DFT results

compound	symmetry	case	method	remark	result
bare AlN(10-10)	-	surface N atom (bonded to 3 Al, and to Ta of the adsorbate; 0.1 Å above the adsorbate-free surface's top heavy atom; one of 2 alike) beside intact adsorbed TaCl5, coverage 1.08 per nm²	HSE06 ΔSCF on r²SCAN+rVV10 geometries	its lab check passed, but had no case like this; partly dissociated, with a bond stretched by over 18%; at best metastable, as a reacted form is lower	N 1s binding energy (referenced to the vacuum level of the adsorbate-free surface, calibrated to one measured line) 401.76 eV; nitrogen 1s core-electron binding energy shift (ΔCEBE) from the same level in the substrate 0.64 eV
diamond cubic Si	Fd$\bar{3}$m	substitutional tin complexed with an interstitial nitrogen atom (Sn$_{\mathrm{Si}}$–N$_{\mathrm{i}}$), μ$_{tot}$(q = +1) = 0 μB, μ$_{tot}$(q = 0) = 1 μB	DFT-HSE06	such values missed their lab check	FWHM at 0 K of the luminescence from electron capture by a centre of charge +1 0.11 eV; free-to-bound emission linewidth at 0 K (hole capture in charge state 0) 0.11 eV
dangling bond of Si3≡Si• type near the Si(001)/HfSiO$_{4}$ interface	-	0.5 Å into the Si from interface 2, the lower (001) face of Si against HfSiO4, total charge -1, reaction: Si-H + H in a bond of the channel → bare Si + H2	HISS	one path at one site in one model; the bonds that change differ from those named; the same calculation in HSE06 missed its lab check	energy of the initial state relative to the neutral dangling bond alone, H2 in the gas and an electron at the conduction edge of Si -0.44 eV; energy of the transition state relative to the neutral dangling bond alone, H2 in the gas and an electron at the conduction edge of Si 1.15 eV; energy of the final state relative to the neutral dangling bond alone, H2 in the gas and an electron at the conduction edge of Si 0.00 eV
ScCl3 adsorbed on Al/Sc-terminated Al3Sc(111) precovered with 8.6 CH3 per nm²	-	1.16 nm² cell	RPBE//rev-vdW-DF2	the same calculation in rev-vdW-DF2 missed its lab check on clean surfaces; the layer rearranges into a higher form than its reference, and a lower one may exist	chemisorption or physisorption energy (negative if bound) -0.82 eV